DFT results

Ru3CaSr4O12 (space group Im-3m) by r2SCAN -> calculated band gap 0.00 eV
AuLa3GeS7 (space group P63) by r2SCAN -> energy above hull 0.0 meV/atom, cohesive energy 5.07 eV/atom, density 5.39 g/cm³, formation energy with spin-orbit coupling -1.756 eV/atom
CaZn2 (space group Fd-3m) by r2SCAN -> unscreened plasma energy of free electrons 6.08 eV, lowest plasmon 11.56 eV, plasmonic quality −ε1/ε2 at 633 nm 2.1, sunlight absorbed by an opaque piece 23 %, daylight through a 10 nm film 37 %, mean interband ε2 from 800 to 2500 nm 34
Ba2GeIr3O12 (space group R-3m) by r2SCAN -> volume 13.5 Å³ per atom
Sr2Pd3ZnAs4 (space group P-4m2) by r2SCAN -> volume 20.1 Å³ per atom
PaCaO2N (space group I4/mcm) by r2SCAN -> hole mass (in the ab plane) 4.4 m_e, hole mass (along c) 0.38 m_e
Ge3Si2O25P6 (space group P-31c) by r2SCAN -> mean Bader charge (Ge) 2.74 e, mean Bader charge (Si) 3.37 e, mean Bader charge (P) 3.93 e, mean Bader charge (O) -1.54 e
Al3Cu2FeZrHf2 (space group Amm2) by r2SCAN -> largest spin moment within a sphere 1.64 μB
Pa2CuLi2S6 (space group C2/m) by r2SCAN shifted to the HSE06 gap -> calculated onset above band gap 0.02 eV, onset of direct absorption at 10 per μm 1.41 eV, direct absorption at 589 nm 5.0 per μm, efficiency of an ideal solar cell 0.5 μm thick by direct absorption 32.4 %
PtRh3Sc4 (space group R-3m) by r2SCAN -> resistivity times mean free path along worst axis 11.1 ×10⁻¹⁶ Ω m²
Sn4Ni2Sr3 (space group C2/m) by r2SCAN -> absorption of a small sphere in water (400 to 700 nm) 18 μm²/μm³, absorption of a small sphere in water (700 to 1350 nm) 7.1 μm²/μm³
Sc8CSe3S4 (space group R-3m) by r2SCAN -> states at the Fermi level per eV per atom of its element (Sc 3d) 0.76, states at the Fermi level per eV per atom of its element (C 2p) 0.045, states at the Fermi level per eV per atom of its element (Se 4p) 0.064, states at the Fermi level per eV per atom of its element (S 3p) 0.059